{"compound": "C", "space_group": "Fd-3m", "system": "Hf on C's site, net spin 1 μB at charge +1 and 0 μB at charge 0", "method": "DD-r²SCAN", "remark": "such values missed their lab check", "vertical emission energy if radiative (electron capture at charge +1) [eV]": 4.67, "vertical photoionization energy (electron release from charge 0) [eV]": 5.24, "vertical emission energy if radiative (hole capture at charge 0) [eV]": 0.35, "vertical photoionization energy (hole release from charge +1) [eV]": 0.92}
{"compound": "Ge-I", "system": "point defect H_i, net magnetization 0 μB (q = +1), 1 μB (q = 0)", "method": "DD-r²SCAN", "remark": "one charge is never the lowest (negative U); depends on the cell's size; such values missed their lab check", "vertical emission energy if radiative (electron capture at charge +1) [eV]": 0.11, "vertical photoionization energy (electron release from charge 0) [eV]": 0.14, "vertical emission energy if radiative (hole capture at charge 0) [eV]": 0.57, "vertical photoionization energy (hole release from charge +1) [eV]": 0.60}
{"compound": "monoclinic HfO2", "system": "point defect N_i, net magnetization 1 μB (q = +2), 0 μB (q = +1)", "method": "DD-r²SCAN", "remark": "such values missed their lab check", "vertical emission energy if radiative (electron capture at charge +2) [eV]": 1.96, "vertical photoionization energy (electron release from charge +1) [eV]": 6.00}
{"compound": "monoclinic Ga2O3", "system": "point defect Va_Ga, at the Ga site with 4 O neighbors (average distance 1.84 Å), spin moment 2 μB in the -1 charge state and 1 μB in the -2 charge state, with the -1 charge state in a metastable structure", "method": "HISS", "remark": "one charge is never the lowest (negative U); the host also self-traps holes; such values missed their lab check", "vertical emission energy if radiative (hole capture at charge -2) [eV]": 0.71, "vertical photoionization energy (hole release from charge -1) [eV]": 3.67}
{"compound": "wurtzite GaN", "space_group": "P63mc", "system": "Ag on Ga's site, net spin 3 μB at charge +1 and 2 μB at charge 0", "method": "HISS", "remark": "such values missed their lab check", "vertical emission energy if radiative (electron capture at charge +1) [eV]": 2.66, "vertical photoionization energy (electron release from charge 0) [eV]": 3.49, "vertical emission energy if radiative (hole capture at charge 0) [eV]": 0.57, "vertical photoionization energy (hole release from charge +1) [eV]": 1.39}
{"compound": "beta-Si3N4", "system": "point defect Va_Si, net magnetization 1 μB (q = -1), 0 μB (q = -2)", "method": "HSE06 hybrid DFT", "remark": "such energies were too low in their lab check", "vertical emission energy if radiative (electron capture at charge -1) [eV]": 3.07, "vertical photoionization energy (electron release from charge -2) [eV]": 4.83, "vertical emission energy if radiative (hole capture at charge -2) [eV]": 0.93, "vertical photoionization energy (hole release from charge -1) [eV]": 2.70}
{"compound": "diamond cubic Si", "system": "Zn_Si–Li_i complex, net magnetization 1 μB (q = 0), 0 μB (q = -1)", "method": "HSE06 hybrid DFT", "remark": "such energies were too low in their lab check", "vertical emission energy if radiative (electron capture at charge 0) [eV]": 0.76, "vertical photoionization energy (hole release from charge 0) [eV]": 0.38}
{"compound": "wurtzite ZnO", "space_group": "P63mc", "system": "Ag on Zn's site, net spin 1 μB at charge 0 and 0 μB at charge -1", "method": "HSE06 hybrid DFT", "remark": "such energies were too low in their lab check", "vertical emission energy if radiative (electron capture at charge 0) [eV]": 0.62, "vertical photoionization energy (electron release from charge -1) [eV]": 2.09, "vertical emission energy if radiative (hole capture at charge -1) [eV]": 0.45, "vertical photoionization energy (hole release from charge 0) [eV]": 1.93}
{"compound": "4H-SiC", "space_group": "P63mc", "system": "vacancy of Si next to a vacancy of Si, on the hexagonal site of Si and the hexagonal site of Si, net spin 6 μB at charge -2 and 5 μB at charge -3, in a metastable form at charge -2", "method": "DD-r²SCAN", "remark": "the same atoms are lower as another defect; the spin is unsure; the pair isn't bound at some charges; such values missed their lab check", "vertical emission energy if radiative (electron capture at charge -2) [eV]": 1.00, "vertical photoionization energy (electron release from charge -3) [eV]": 1.56, "vertical emission energy if radiative (hole capture at charge -3) [eV]": 1.94, "vertical photoionization energy (hole release from charge -2) [eV]": 2.51}
{"compound": "m-ZrO2", "system": "point defect S_O, at the O site with 3 Zr neighbors (average distance 2.09 Å), spin moment 0 μB in the +6 charge state and 1 μB in the +5 charge state, with the +5 charge state in a metastable structure", "method": "HISS", "remark": "it has rearranged away from the named sites; one charge is never the lowest (negative U); an unsure charge correction; the host also self-traps holes; such values missed their lab check", "vertical emission energy if radiative (hole capture at charge +5) [eV]": 3.66, "vertical photoionization energy (hole release from charge +6) [eV]": 5.59}
{"compound": "2H-AlN", "system": "point defect C_N, net magnetization 1 μB (q = +4), 0 μB (q = +3)", "method": "HISS", "remark": "it has rearranged away from the named sites; one charge is never the lowest (negative U); an unsure charge correction; such values missed their lab check", "vertical emission energy if radiative (electron capture at charge +4) [eV]": 4.33, "vertical photoionization energy (hole release from charge +4) [eV]": 2.29}
{"compound": "sapphire (Al2O3)", "system": "point defect Cd_Al, net magnetization 2 μB (q = +1), 1 μB (q = 0)", "method": "DD-r²SCAN", "remark": "such values missed their lab check", "vertical emission energy if radiative (electron capture at charge +1) [eV]": 7.43, "vertical photoionization energy (electron release from charge 0) [eV]": 9.46, "vertical emission energy if radiative (hole capture at charge 0) [eV]": 0.69, "vertical photoionization energy (hole release from charge +1) [eV]": 2.72}
{"compound": "CuAu-I ordered InGaAs2", "space_group": "P-4m2", "system": "Ir on Ga's site, net spin 0 μB at charge +2 and 1 μB at charge +1", "method": "HSE06 hybrid DFT", "remark": "such energies were too low in their lab check", "vertical emission energy if radiative (electron capture at charge +2) [eV]": 0.43, "vertical photoionization energy (hole release from charge +2) [eV]": 0.20}
{"compound": "zinc-blende Si0.5Ge0.5", "space_group": "F-43m, no. 216", "system": "vanadium at an interstitial site, ordered compound, not a random alloy, M_tot(q = +1) = 2 μB, M_tot(q = 0) = 1 μB, q = +1 in a local, not global, energy minimum", "method": "HSE06 hybrid DFT", "remark": "a lower electronic state was found; the spin is unsure; such energies were too low in their lab check", "vertical emission energy if radiative (electron capture at charge +1) [eV]": 0.08, "vertical photoionization energy (electron release from charge 0) [eV]": 0.29, "vertical emission energy if radiative (hole capture at charge 0) [eV]": 0.80, "vertical photoionization energy (hole release from charge +1) [eV]": 1.01}
{"compound": "InGaZnO4", "space_group": "P2/m, no. 10", "system": "Va_Ga–H_i complex, ordered-cation model, N↑ − N↓ equivalent to 0 μB at q = 0 and 1 μB at q = -1, q = 0 not in its lowest-energy configuration but a metastable one", "method": "HSE06 hybrid DFT", "remark": "one charge is never the lowest (negative U); a lower electronic state was found; one charge would lose its carrier to a band; such energies were too low in their lab check", "vertical emission energy if radiative (electron capture at charge 0) [eV]": 2.42, "vertical photoionization energy (hole release from charge 0) [eV]": 0.60}
{"compound": "alpha-quartz SiO2", "space_group": "P3221, no. 154", "system": "Sn_Si–Va_O complex, net magnetization 1 μB (q = +1), 0 μB (q = 0)", "method": "HISS", "remark": "one charge is never the lowest (negative U); such values missed their lab check", "vertical emission energy if radiative (electron capture at charge +1) [eV]": 3.90, "vertical photoionization energy (electron release from charge 0) [eV]": 8.85, "vertical emission energy if radiative (hole capture at charge 0) [eV]": 0.13, "vertical photoionization energy (hole release from charge +1) [eV]": 5.07}